Simulation summary

Calculations on the reaction CF2CO* → CFCO* + F* on Ru(0001) with rev-vdW-DF2 (remark: this method missed its lab check) yield a barrier height from the adsorbed reactant to the transition state of 0.37 eV and an apparent activation energy relative to the gas-phase reactant of -2.91 eV.

With RPBE//rev-vdW-DF2, we obtain for the reaction Mo((CH3)3CN)2(N(CH3)2)2* → Mo((CH3)3CN)2(N(CH3)2)* + N(CH3)2* on Si-terminated Mo3Si(110) (remark: the barrier may be far too high, as the path may not begin at the reactant's lowest pose; the reactant is unbound in this method, so this means little) a barrier height from the adsorbed reactant to the transition state of 0.62 eV.

Calculations on the elementary step Ta(NH)F4* → Ta(HF)NF3* on the N termination of ε-TaN(10-11) with rev-vdW-DF2 (remark: this method missed its lab check) yield a barrier height from the adsorbed reactant to the transition state of 1.61 eV.

With r2SCAN+rVV10//rev-vdW-DF2, we obtain for the decomposition of chemisorbed or physisorbed CHOH to surface-bound COH and H on Al/Ni-terminated NiAl(110) (remark: the same calculation in rev-vdW-DF2 missed its lab check) a barrier height from the adsorbed reactant to the transition state of 0.71 eV.